First-principles data

The vacancy-sulfur pair (Va_Hf–S_O) in monoclinic HfO2 (charge -1, spin 1/2, on the O site with 3 Hf at a mean 2.08 Å, about C1 symmetry, nucleus: S with 1 O at 1.61 Å and 2 Hf at 2.77 to 3.30 Å, part of the defect and with the most spin) was studied in HSE06 (remark: this charge is never the stable one), where its quadrupole coupling eQVzz/h of ³³S equals 47.0 MHz, its field-gradient asymmetry η equals 0.84, its net spin on the atom (in its Voronoi cell) equals 0.625 electrons, its net s spin on the atom (in its PAW sphere) equals 0.017 electrons, its net p spin on the atom (in its PAW sphere) equals 0.419 electrons and its net d spin on the atom (in its PAW sphere) equals 0.005 electrons.